First-principles data

Q: What does r2SCAN+rVV10 give for a W atom (in F5H5HfN3W; bonded to N and 5 F) of the adsorbed product of the step Hf-N-H* + WF6 → Hf-N-WF5* + HF (earlier: HfCl4 binds at N-H and loses Cl as HCl, then NH3 replaces the grafted group's Cl with NH2, releasing HCl (three times)) on β-Si₃N₄ (0001) facet functionalized with NH₂ at 6.0/nm² and NH at 6.0/nm² (coverage 0.67 per nm²) (remark: the product may have lower forms)?
A: The W–N bond length is 1.75 angstrom, the smallest bond length d(W–F) is 1.87 angstrom, the largest bonded W–F distance is 2.05 angstrom and the height above the topmost non-hydrogen atom of the adsorbate-free surface is 2.6 angstrom.